Simulation summary

According to DFT-HSE06, Ni on Sn's site in Cu2CdSnSe3S [Cm] has a double acceptor level (-/2-) above E_v of 0.57 eV and a double acceptor level (-/2-) below E_c of 0.17 eV.

According to DFT-r2SCAN, Mg₄P₆ON₁₂ [I4̄3m] (at T = 600 K) has a phononic part of the thermal conductivity of 17 W m⁻¹ K⁻¹, a κ_L at 100 nm grain size of 8.9 W m⁻¹ K⁻¹ and a lattice component of thermal diffusivity of 5.7 mm²/s.

According to r²SCAN+rVV10, BiFeO₃ (112̄0) [R3c] on a LiZnP (110) [F4̄3m] substrate has an interface separation energy of 1.28 J/m2 and an interface dipole potential step ΔV of -0.40 eV.

According to HSE06 with spin–orbit coupling, hole carriers in NaBa₄Bi₃O₁₂ [Im3̄m] has a Seebeck coefficient at 600 K and a carrier concentration of 1e+18 cm⁻³ of 847 μV K⁻¹, a Seebeck coefficient at 600 K and a carrier concentration of 1e+19 cm⁻³ of 648 μV K⁻¹, a Seebeck coefficient at 600 K and a carrier concentration of 1e+20 cm⁻³ of 450 μV K⁻¹ and a Seebeck coefficient at 600 K and a carrier concentration of 1e+21 cm⁻³ of 251 μV K⁻¹.

According to DFT-r2SCAN, MoPdPt [Pmmn] has a Pt-site V_zz of -4.10 ×10²¹ V/m² and a η of the EFG at Pt of 0.86.

At the DFT-r2SCAN level, Rb2ScSi4O10F [I4/m] (at 300 K) shows a Γ_4ph as a percentage of Γ_total for heat-carrying phonons of 11 and an off-diagonal contribution to lattice thermal conductivity in percent of 32.

According to DFT-r2SCAN, Pd3AuSb6Te2 [R-3] has a Pd-site V_zz of -2.63 ×10²¹ V/m², an Au-site V_zz of -2.38 ×10²¹ V/m² and a η of the EFG at Au of 0.00.

At the r²SCAN+rVV10 level, AuNbF₁₀ [P1̄] shows an Au-site V_zz of -15.3 ×10²¹ V/m², a η of the EFG at Au of 0.26, a magnitude of the Au quadrupole coupling constant of 203 MHz and a highest-frequency Au NQR line of 103 MHz.

At the r²SCAN with HSE06 band edges level, a native Mg interstitial in magnesium orthosilicate [Cmc2₁] (growth conditions giving the lowest defect formation energy) (remark: further charges may be stable) shows a defect formation energy of the +2 charge state for E_F at the valence band edge of -2.81 eV and a defect formation energy of the 0 charge state for E_F at the valence band edge of 6.03 eV.

According to r²SCAN with spin–orbit coupling, MnNi₃ [Cmmm] has a Mn orbital moment for magnetization along the a axis of 0.012 μB and a manganese orbital moment m_orb for S ∥ c of 0.017 μB.

According to r²SCAN with HSE06 band edges, interstitial Cu in γ-TeO2 [P212121] has a triple donor level (3+/2+) above E_v of 0.37 eV.

According to r²SCAN with spin–orbit coupling, MnPd4Sn [C2/m] has a MAE per unit volume of 0.086 MJ/m³ and a magnetocrystalline energy of 0.051 meV per magnetic atom.

At the r²SCAN+rVV10 level, CdSnAsP [R3m] shows a root-mean-square displacement of Cd along one axis at 0 K of 0.047 Å, a root-mean-square displacement of Sn along one axis at 0 K of 0.041 Å, a root-mean-square displacement of As along one axis at 0 K of 0.044 Å and a root-mean-square displacement of P along one axis at 0 K of 0.053 Å.

At the r²SCAN+U level, Eu₂Nb₂O₇ [C2/m] shows a magnetic Curie temperature of 7.6 K, a mean-field ordering temperature of 12 K, a Weiss constant θ of 12 K, a magnon band width of 1.7 meV, a spin wave stiffness parameter D_sw of 2.4 meV Å² and an exchange stiffness coefficient of 0.07 pJ/m.

At the r²SCAN with spin–orbit coupling level, ZrCoIrGa [F4̄3m] shows a Co orbital moment for magnetization along the a axis of 0.036 μB, an Ir orbital moment for magnetization along the a axis of 0.026 μB, an orbital moment μ_L of Co for b-axis magnetisation of 0.037 μB and an orbital moment μ_L of Ir for b-axis magnetisation of 0.011 μB.

According to r²SCAN+rVV10, Cs₈Br₃Cl₄ [C2/m] has a magnetization M of 0.00 μ_B/atom.

According to r²SCAN+rVV10, 1T-tantalum diselenide has a visible light transmittance of a 10 nm film of 59 %.

At the DFT-r2SCAN level, Cr₃MnAl₂ [P4mm] shows an elastic stiffness C13 of 43.6 GPa and an elastic stiffness C33 of 171 GPa.

According to r²SCAN with spin–orbit coupling, CaFeZnP [P4/nmm] has an orbital moment μ_L of Fe with magnetisation parallel to [1 1̄ 0] of 0.055 μB and an iron orbital moment m_orb for S ∥ c of 0.047 μB.

At the DFT-r2SCAN level, Ca2ThSi8O20 [I422] (at 300 K) shows a phononic part of the thermal conductivity of 1.6 W m⁻¹ K⁻¹, a lattice thermal conductivity without isotope scattering of 1.6 W m⁻¹ K⁻¹, a κ_L at 100 nm grain size of 1.6 W m⁻¹ K⁻¹, a lattice component of thermal diffusivity of 0.83 mm²/s and a heat-capacity-weighted anharmonic linewidth (% of frequency) of 3.6.

At the GW (G0W0 from r²SCAN) level, cesium silver indium chloride double perovskite shows a calculated E_gap of 3.36 eV.

At the r²SCAN with spin–orbit coupling level, SrCrF4 [I4/mcm] shows a chromium orbital moment m_orb for S ∥ c of -0.010 μB.

According to DFT-r2SCAN, SrCaAl₄O₈ [Imm2] has a NLO coefficient d_powder of 0.42 pm/V, a largest second-harmonic generation d coefficient for all-parallel polarisations of 0.50 pm/V and a Miller's rule coefficient Δ of 0.065 pm/V.

At the DFT-r2SCAN level, VNiRh₂ [P4/mmm] shows a magnetic Curie temperature of 141 K, a mean-field ordering temperature of 149 K, a Weiss constant θ of 149 K and a magnon band width of 221 meV.